We ran r2SCAN+rVV10 on Am₂Cs₅S₄AtCl₈ (No. 71) and found that its ΔHf is -1.91 eV/atom.
We ran r2SCAN meta-GGA on Li4ErY3Se8 (R-3m) and found that its ΔHf is -1.96 eV/atom.
When Ir₄ScLa (No. 216) is calculated with r2SCAN meta-GGA, the ΔHf is -0.72 eV/atom.
When GaNiV (No. 194) is calculated with r2SCAN meta-GGA, the ΔHf is -0.35 eV/atom.